We ran PBE0 on a Bi atom occupying a Te lattice site in LaCsTe2 in P63/mmc (6.25% Bi) and found that its computed largest energy gap near the Fermi level is 1.316 eV, its computed energy separation between the highest filled and lowest empty states is 0.000 eV, its cell spin magnetic moment is 1 Bohr magnetons and its largest local magnetic moment (spin contribution) is 0.343 Bohr magnetons.

When a Ga atom occupying a Zn lattice site in ZnSiO3 in R3m (1 in 7) is calculated with HSE (remark: doubtful: a hybrid seldom loses a moment, so this one has probably kept a false state from its start), the computed largest energy gap near the Fermi level is 2.605 eV, the computed energy separation between the highest filled and lowest empty states is 0.000 eV, the cell spin magnetic moment is 0.000 Bohr magnetons and the largest local magnetic moment (spin contribution) is 0.000 Bohr magnetons.

When Bi2Ni2HfMg in Fdd2 is calculated with MN12-SX, the computed largest energy gap near the Fermi level is 0.351 eV and the computed energy separation between the highest filled and lowest empty states is 0.351 eV.

When a neutral missing Ba atom in CdBa2Sb2 in Ibam (30-atom cell) is calculated with HSE, the computed largest energy gap near the Fermi level is 0.916 eV and the computed energy separation between the highest filled and lowest empty states is 0.000 eV.